Calculated properties

| crystal | symmetry | case | theory | remark | result |
|---|---|---|---|---|---|
| a-InGaZnO (In:Ga:Zn = 2:3:1) | - | O atom (bonded to 3 In and 1 Zn; 3.96 Å from the defect) at an O vacancy (charge +2; the missing O was bonded to 3 In and 1 Ga; nearest metals In at 2.4 Å, In at 2.4 Å, In at 2.5 Å, Ga at 2.6 Å and Ga at 2.6 Å) | r²SCAN | such values missed their lab check; a learned potential made the glass; includes a lasting rearrangement of the glass | quadrupole coupling C_Q of ¹⁷O -1.49 MHz; field-gradient asymmetry η 0.88 |
| clean α-Al2O3(0001) surface | - | F atom (in F3S; bonded to S; F-S 1.56 Å; one of 2 alike) of reacted SF4 (split into F3S (on O) and F (on Al)), at a coverage of 0.73/nm² | r²SCAN ΔSCF on r²SCAN+rVV10 geometries | its lab check passed, but had no case like this; other products may be lower; less sure, as electrons probably drifted into a level that the hole pulls down | core-level F 1s binding energy (from the vacuum level of the adsorbate-free surface, calibrated to one measured line) 693.04 eV |
| Ru diffusion along the Σ5 (210)[001] symmetric tilt grain boundary in fcc Ir | - | - | RPBE | the same calculation in r2SCAN missed its lab check | energy of the substitutional Ru above the most stable state of Ru there 0.00 eV; energy of the pair of substitutional Ru and a vacancy on Ir sites above the most stable state of Ru there 1.31 eV; energy of the Ru interstitial or interstitialcy above the most stable state of Ru there 1.75 eV |
| amorphous In-Ga-Zn oxide (In:Ga:Zn = 2:1:3) | - | O atom (of a hydroxyl; neighbours Ga at 1.91 Å (which has 4 O), Zn at 2.23 Å (5 O), In at 2.30 Å (6 O); H at 1.012 Å; 1.01 Å from the defect) at interstitial H (charge +1; as a hydroxyl; nearest metals Ga at 2.2 Å, Zn at 2.4 Å, Zn at 2.6 Å, Ga at 2.9 Å and In at 2.9 Å) | HSE06 ΔSCF on r²SCAN geometries | a learned potential made the glass; without the cell's charged background, about 0.2 eV higher per unit of positive charge | core-level O 1s binding-energy shift (relative to its element's mean in the defect-free film) 1.75 eV |
| clean m-HfO2(-111) | - | C atom (in C3H5O2; bonded to 3 H and C) of reacted EtCOOH (split into C3H5O2 (on Hf) and H (on O)), at a coverage of 0.76/nm² | HSE06 ΔSCF on r²SCAN+rVV10 geometries | its lab check passed, but had no case like this; other products may be lower | core-level C 1s binding energy (from the vacuum level of the adsorbate-free surface, calibrated to one measured line) 290.21 eV |
| 4H-carborundum | P63mc | Ni_i, 4H structure, +1 charge state, spin moment 1 μB, carrier scattering excluded, n_def = 1×10²⁰ cm⁻³, isotropic average | PBEsol (partly with r²SCAN force constants) + T-matrix and Boltzmann transport | the same calculation in r2SCAN missed its lab check on dopants that give free carriers; the defect's scattering is probably a little low; leaves out scattering by the defect's spin or reorientation; rough, as its electronic state depends on the k-points; sensitive to a small gap between the defect's levels | lattice thermal conductivity at 200 K 273 W/(m K); lattice thermal conductivity at 400 K 125 W/(m K); lattice thermal conductivity at 600 K 85.7 W/(m K) |
| amorphous Ga-Zn-O with Ga:Zn = 1:5 | - | O atom (bonded to 4 Zn; 2.89 Å from the defect) at interstitial H (charge -1; as H on metal; nearest metals Zn at 1.6 Å, Ga at 2.6 Å, Zn at 2.7 Å, Zn at 3.0 Å and Ga at 3.0 Å) | r²SCAN | not checked against measurements; a learned potential made the glass; usually not the lowest form at this charge; includes a lasting rearrangement of the glass; without the cell's charged background, about 0.2 eV higher per unit of positive charge; with the core hole its sign may differ | initial-state O 1s binding-energy shift (relative to its element's mean in the defect-free film) 0.23 eV; initial-state O 1s binding-energy shift (relative to the same atom without the defect) -0.13 eV |
| α-cristobalite SiO2(101) with a single-silanol density of 4.9 nm⁻² | - | reaction O-SiH2(NHtBu)* + N2O → O-SiH(NHtBu)(OH)* + N2 (oxidant's insertion; following O-H* + SiH2(NHtBu)2 → O-SiH2(NHtBu)* + tBuNH2; the grafted Si is bonded to one O of the surface), A_cell = 1.63 nm² | rev-vdW-DF2//r²SCAN+rVV10 | not checked against measurements; a lower path may exist | activation barrier (from the adsorbed state) 1.91 eV; transition-state energy (relative to the separated reactants) 1.66 eV; reverse barrier (from the adsorbed products) 5.72 eV; overall barrier (largest rise from any state to a later one, desorption included) 1.91 eV |
| Si28B6P4O75 model of BPSG with three B and two P for every 14 Si | - | reaction P-O + HCl → P-Cl + H-O of one molecule with one P-O bond, for cleavage of an individual 1.56 Å P–O bond chosen for a low-lying transition state, target P bearing 4 O, departing O shared by 1 P and 1 Si, bridging angle 134° | PBE0-D3(BJ) on r²SCAN+rVV10 geometries | the glass is a bond-switching model; the highest of 2 saddles | computed gap of the cell at Γ (at the transition state) 7.50 eV |
| N vacancy plus H close to the interface between Al2SiO5 and the (0001) face of GaN | - | depth 1.5 Å in the GaN, Ga-polar (0001) face against Al2SiO5, interface 1 | HISS | one site in one model; the defect moves or rebonds away from this site; includes a wider rearrangement of the stack; the passivant doesn't stay bonded at the defect; its depth differs with its charge; not checked against measurements | binding energy (positive if bound) relative to a free H atom (charge +3 before and after) 0.60 eV; binding energy (positive if bound) relative to a free H atom (charge +2 before and after) 2.39 eV; binding energy (positive if bound) relative to a free H atom (Fermi level at the VBM of GaN) 3.82 eV; binding energy (positive if bound) relative to a free H atom (Fermi level at mid-gap of GaN) 1.79 eV |
| amorphous In-Zn-O with In:Zn = 1:5 | - | Zn atom (bonded to 4 O; 3.15 Å from the defect) at interstitial H (charge +1; as a hydroxyl; nearest metals Zn at 2.4 Å, Zn at 2.4 Å, Zn at 2.5 Å, Zn at 2.8 Å and Zn at 2.8 Å) | r²SCAN | not checked against measurements; a learned potential made the glass; without the cell's charged background, about 0.2 eV higher per unit of positive charge; with the core hole its sign may differ | initial-state Zn 1s binding-energy shift (relative to its element's mean in the defect-free film) 0.04 eV; initial-state Zn 1s binding-energy shift (relative to the same atom without the defect) -0.01 eV |
| clean (110) surface of molybdenum | - | surface Mo atom (bonded to H and 10 Mo, and to B of the adsorbate; 0.1 Å above the adsorbate-free surface's top heavy atom; one of 2 alike) beside the adsorbed product of the step B2H6 → H* + B2H5* (B2H6 dissociates at its B-H bond), at a coverage of 0.89/nm² | r²SCAN on r²SCAN+rVV10 geometries | the product may have lower forms | Bader charge of Mo (ground state) 0.18 e; Bader charge of Mo (with the core hole, counting its charge) -0.28 e; range of the initial-state Mo 3d5/2 shifts over the like atoms (highest less lowest) 0.07 eV |
| bare Co(0001) | - | band of the antisymmetric Mo-Cl stretch of Cl bonded to Co and Mo (one mode per cell) at the reacting site after the step MoOCl4 → MoOCl3* + Cl*, 0.8 nm² cell | r²SCAN+rVV10 | such values missed their lab check in r2SCAN+rVV10; the product may have lower forms | harmonic wavenumber 335 cm-1 |
| wurtzite aluminium nitride | P63mc | Re_Al, total magnetic moment 4 μB for q = 0 and 5 μB for q = -1, metastable configuration at q = 0 | r²SCAN | - | mass-weighted displacement ΔQ between the charge states (0/-1) 3.76 amu^½ Å; largest displacement of an atom between the charge states (0/-1) 0.25 Å |
| SiH3Cl on Si-terminated IrSi(011) (cell axes b < a < c) pre-covered with 5.1 F/nm² | - | slab cell with a surface area of 1.57 nm² | rev-vdW-DF2 | it may split as it lands | net Bader charge on the adsorbate 0.16 e; work function change on adsorption -0.42 eV; highest harmonic wavenumber of the adsorbate 2244 cm-1 |
| GaAs (F-43m) with Ca on 1.56% of the Ga sites (3.4×10²⁰ cm⁻³) | - | periodic array of neutral dopants, at the undoped r2SCAN lattice, no spin-orbit coupling | TASK on r²SCAN geometries | not checked against measurements | number of free holes per dopant 1 |